r2SCAN+rVV10 run on C13H24ClNO [No. 2] finished: Bader partial charge averaged over C sites = 0.04 e, Bader partial charge averaged over H sites = 0.10 e, Bader partial charge averaged over O sites = -1.24 e, Bader partial charge averaged over N sites = -0.99 e, Bader partial charge averaged over Cl sites = -0.79 e
DFT (r2SCAN) run on SrIr2Al3 [No. 63] finished: Bader partial charge averaged over Sr sites = 1.36 e, Bader partial charge averaged over Ir sites = -3.18 e, Bader partial charge averaged over Al sites = 1.67 e
r2SCAN+U run on Ba2Cu2RhO6 [No. 12] finished: Bader partial charge averaged over Ba sites = 1.58 e, Bader partial charge averaged over Cu sites = 0.92 e, Bader partial charge averaged over Rh sites = 1.70 e, Bader partial charge averaged over O sites = -1.12 e
DFT (r2SCAN) run on CaCo2GeP [No. 107] finished: Bader partial charge averaged over Ca sites = 1.39 e, Bader partial charge averaged over Co sites = -0.09 e, Bader partial charge averaged over Ge sites = -0.37 e, Bader partial charge averaged over P sites = -0.84 e
DFT (r2SCAN) run on Sc2Cr2C3 [C2/m] finished: Bader partial charge averaged over Sc sites = 1.65 e, Bader partial charge averaged over Cr sites = 0.99 e, Bader partial charge averaged over C sites = -1.76 e
DFT (r2SCAN) run on Yb2Sn2O7 [No. 227] finished: Bader partial charge averaged over Yb sites = 2.19 e, Bader partial charge averaged over Sn sites = 2.58 e, Bader partial charge averaged over O sites = -1.36 e
DFT (r2SCAN) run on Zr4CO [P2/m] finished: Bader partial charge averaged over Zr sites = 0.92 e, Bader partial charge averaged over C sites = -2.20 e, Bader partial charge averaged over O sites = -1.50 e
r2SCAN+U run on FeVO4 [No. 82] finished: Bader partial charge averaged over Fe sites = 1.94 e, Bader partial charge averaged over V sites = 2.34 e, Bader partial charge averaged over O sites = -1.07 e